First-principles data

When BaYCuS₃ (Cmcm, orthorhombic) (gap: HSE06, wavelength: 589, thickness: 500) is calculated with r2SCAN meta-GGA, the calculated Kane energy of the transition across the least direct gap is 0.01 eV.
We ran r2SCAN meta-GGA on MgGaAlS₄ (Pnma, orthorhombic) and found that its volume is 19.3 Å³ per atom.
When PbTi₂O₆ (C2/m, monoclinic) is calculated with r2SCAN meta-GGA, the lattice thermal conductivity along a at 300 K by the Boltzmann equation in r2SCAN is 4.91 W/(m K), the lattice thermal conductivity along b at 300 K by the Boltzmann equation in r2SCAN is 7.17 W/(m K), the lattice thermal conductivity along c at 300 K by the Boltzmann equation in r2SCAN is 5.17 W/(m K), the free path beyond which half of the heat is carried at 300 K by the Boltzmann equation in r2SCAN is 21.9 nm, the mean lattice thermal conductivity with one isotope of each element at 300 K by the Boltzmann equation in r2SCAN is 5.72 W/(m K) and the share of the heat-carrying phonons' scattering that is by four-phonon collisions at 300 K by the Boltzmann equation in r2SCAN is 6.1 %.
We ran Meep, on r2SCAN with the gap of HSE06 on Bi₄Al₇CrO₁₈ (P2, monoclinic) and found that its wire-grid extinction ratio at 248 nm is 0.8 dB and its wire-grid transmittance at 248 nm is 97 %.
When Sc₁₀Ge₃Te₃ (P6̄2m, hexagonal) is calculated with Meep, on r2SCAN, the wire-grid extinction ratio at 365 nm is 24.3 dB and the wire-grid transmittance at 365 nm is 65 %.
When Sr₃Si₂As₄ (C2/c, monoclinic) is calculated with r2SCAN meta-GGA, the magnetic moment is 0.00 μB per atom.
We ran HSEsol on KLaO₂ (R3̄m, rhombohedral) and found that its calculated least direct gap is 5.14 eV, its calculated band gap with spin-orbit coupling is 5.04 eV, its density is 4.83 g/cm³ and its energy above competing phases is -107 meV/atom. As measured, it has a density of 4.72 g/cm³ (α-NaFeO2 type, X-ray density).
When the (110) face of Co₂P (dicobalt phosphide) (Pnma, orthorhombic) is calculated with r2SCAN meta-GGA, the work function is 4.68 eV.
When rhombohedral YOF (R-3m) is calculated with a fit to the RPA's screening (on r2SCAN's bands), the inverse range of the screening is 1.46 Å⁻¹.
We ran HSE06 hybrid DFT on Y₂FeSbO₇ (Imma, orthorhombic) and found that its calculated least direct gap is 3.59 eV and its calculated band gap with spin-orbit coupling is 3.38 eV.
When Sb₂Se₂S (R3̄m, rhombohedral) is calculated with r2SCAN meta-GGA, the bulk modulus is 25 GPa.
We ran r2SCAN+U, with HSE06's ε∞ on KNa₂BaFeTi₃Si₄O₁₈ (P1, triclinic) and found that its highest vibration at Γ, with the longitudinal shift is 1074 cm⁻¹.
When 211 MAX phase vanadium aluminium carbide is calculated with r2SCAN+rVV10, the density is 4.98 g/cm³, the energy above competing phases is -41 meV/atom, the cohesive energy is 5.92 eV/atom and the states at Fermi level is 0.58 per eV per atom. Measurements on it find a density of 4.87 g/cm³ (MAX phase, single crystal, theoretical density from lattice constants).
We ran r2SCAN+rVV10 on CuHg₂AlSe₄ (I4̄, tetragonal) and found that its lattice thermal conductivity along a at 300 K by the Boltzmann equation in r2SCAN is 0.69 W/(m K), its lattice thermal conductivity along b at 300 K by the Boltzmann equation in r2SCAN is 0.69 W/(m K), its lattice thermal conductivity along c at 300 K by the Boltzmann equation in r2SCAN is 0.66 W/(m K), its free path beyond which half of the heat is carried at 300 K by the Boltzmann equation in r2SCAN is 19.1 nm, its mean lattice thermal conductivity with one isotope of each element at 300 K by the Boltzmann equation in r2SCAN is 0.68 W/(m K) and its share of the heat-carrying phonons' scattering that is by four-phonon collisions at 300 K by the Boltzmann equation in r2SCAN is 39.0 %.
When Na₂CdSiO₄ (I4̄2m, tetragonal) is calculated with r2SCAN meta-GGA, the formation energy is -2.19 eV per atom.
When K2NiF4-type dicalcium germanate is calculated with r2SCAN0, the electronic permittivity is 3.34, the lowest optical vibration at Γ is 164 cm⁻¹ and the highest vibration at Γ, with the longitudinal shift is 843 cm⁻¹.
We ran r2SCAN+rVV10 on the La₃GdO(111) surface (Pm3̄m, cubic) and found that its work function is 3.33 eV.
We ran r2SCAN+rVV10 on β-gallium monoselenide (P6₃/mmc, hexagonal) and found that its lattice thermal conductivity in its best direction at 300 K by the Boltzmann equation in r2SCAN is 26.56 W/(m K).
When CuAlTe₂ (copper aluminium ditelluride) (I4̄2d, tetragonal) is calculated with HSE06, with r2SCAN's spin-orbit correction, the calculated band gap in the photodiode is 2.12 eV.
We ran r2SCAN meta-GGA on Li₂PdH₂ (I4/mmm, tetragonal) and found that its phonon-limited resistivity at 300 K is 10.7 μΩ cm.
When AgIn₃P₂Se₂ (P4̄m2, tetragonal) is calculated with r2SCAN+rVV10, the bulk modulus is 61 GPa.
When FeB-type titanium monosilicide (Pnma, orthorhombic) is calculated with GGA-PBEsol, the phonon-limited resistivity at 300 K is 19.7 μΩ cm. In experiments on it, the resistivity is 63 μΩ cm (298 K).
When the NaGd₂Te₃(010) surface (Immm, orthorhombic) is calculated with r2SCAN meta-GGA, the surface energy is 0.35 J/m².
We ran Meep, on r2SCAN+U with the gap of HSE06 on HfV₂O₆ (Pbcn, orthorhombic) and found that its wire-grid extinction ratio at 365 nm is 6.8 dB and its wire-grid transmittance at 365 nm is 82 %.
We ran HSE06 hybrid DFT on NaY₂RuO₆ (P2₁/c, monoclinic) and found that its calculated least direct gap is 2.91 eV.
When ScNiSi (Pnma, orthorhombic) is calculated with r2SCAN meta-GGA, the formation energy is -0.91 eV per atom.
We ran HSE06 hybrid DFT on SnSi2O6 (C2/c) and found that its calculated band gap is 4.95 eV.
When Nb₂Cr₂C₃ (R3̄m, rhombohedral) is calculated with r2SCAN meta-GGA, the density is 6.86 g/cm³, the energy above competing phases is 41 meV/atom, the cohesive energy is 6.43 eV/atom and the states at Fermi level is 0.27 per eV per atom.
We ran r2SCAN meta-GGA on Zr₂Co₃Ge₄ (Cmce, orthorhombic) and found that its volume is 14.5 Å³ per atom.
We ran Boltzmann equation in r2SCAN+U on ilmenite-type manganese metastannate (R3̄, rhombohedral) and found that its share of the lattice thermal conductivity that is tunnelling between modes at 300 K by the Boltzmann equation in r2SCAN+U is 4.00 % and its mean width of the phonons, as a share of their frequency, at 300 K by the Boltzmann equation in r2SCAN+U is 1.90 %.
When CuCd₄Se₅ (I4̄, tetragonal) is calculated with r2SCAN meta-GGA, the magnetic moment is 0.00 μB per atom.
We ran r2SCAN meta-GGA on Ra₈Bi₁₀O₂₇ (R3̄, rhombohedral) and found that its density is 9.34 g/cm³, its energy above competing phases is 71 meV/atom, its cohesive energy is 4.27 eV/atom and its states at Fermi level is 0.10 per eV per atom.